First-principles data

Compound, Space group, Theory, Result
Ce3LaN4, Cmmm, DFT (r2SCAN), formation energy -1.66 eV per atom
CuBi2F12, P-1, r2SCAN+U+rVV10, largest spin moment within a sphere 0.83 μB
RhNi4W, C2/m, DFT (r2SCAN), volume 11.9 Å³ per atom
Rh3Mg2Sc, P-3m1, DFT (r2SCAN), reflectance (450 nm) 50 %; reflectance (550 nm) 53 %; reflectance (633 nm) 55 %; reflectance (650 nm) 55 %
AcGeSbO6, P-31c, DFT (r2SCAN), field gradient Vzz (Ac) -29.8 ×10²¹ V/m²; field gradient's asymmetry (Ac) 0.00; field gradient Vzz (Ge) 0.62 ×10²¹ V/m²; field gradient's asymmetry (Ge) 0.00; quadrupole coupling size (Ge) 2.92 MHz; highest NQR line (Ge) 0.487 MHz
NiHg2TeO6, R-3, r2SCAN+U, "sizes of spin moments (with spin-orbit coupling, Ni) 1.73 μB"
ordered Ba0.5Sr0.5F, R-3m, DFT (r2SCAN), states at the Fermi level per eV per atom of its element (Ba 5d) 0.30; states at the Fermi level per eV per atom of its element (Sr 4d) 0.38; states at the Fermi level per eV per atom of its element (F 2p) 0.007
ordered ZrIn0.8Ga0.2, P4/mmm, DFT (r2SCAN), colour CIELAB (L*) 74; colour CIELAB (a*) 3; colour CIELAB (b*) 0.00; colour CIELAB (C*) 3
Ce3LiS6, Cmc2_1, DFT (r2SCAN), energy above hull 26 meV/atom; cohesive energy 5.18 eV/atom; density 4.32 g/cm³
C7H5FO3, P2_1/c, r2SCAN+rVV10, electron density of states mass 2.8 m_e; effective density of conduction states at 300 K 1.2e+20 per cm³; distance to the next conduction band 0.00 eV; hole mass 7.7 m_e; hole density of states mass 7.3 m_e; effective density of valence states at 300 K 5e+20 per cm³
La3Au2Zn3, Cmcm, DFT (r2SCAN), unscreened plasma energy of free electrons 2.82 eV; least unscreened plasma energy over polarisations 2.51 eV; lowest plasmon 12.14 eV; plasmonic quality −ε1/ε2 at 633 nm 0.77; sunlight absorbed by an opaque piece 35 %; daylight through a 10 nm film 36 %
ZnCaAs, C2/m, DFT (r2SCAN), calculated band gap 0.63 eV
ZnAg4Sr5, P4/mmm, DFT (r2SCAN), bulk modulus 31 GPa
SnPtV6, Pm-3, DFT (r2SCAN), volume 14.6 Å³ per atom
AgCuSb, I4/mmm, DFT (r2SCAN), field gradient Vzz (Cu) -1.92 ×10²¹ V/m²; field gradient's asymmetry (Cu) 0.75; quadrupole coupling size (Cu) 10.2 MHz; highest NQR line (Cu) 5.56 MHz; field gradient Vzz (Ag) -1.27 ×10²¹ V/m²; field gradient's asymmetry (Ag) 0.00
K4AcPu3O12, C2/m, r2SCAN+U, nearest neighbours (Pu–O) 1.94 Å; nearest neighbours (Ac–O) 2.41 Å; nearest neighbours (K–O) 2.86 Å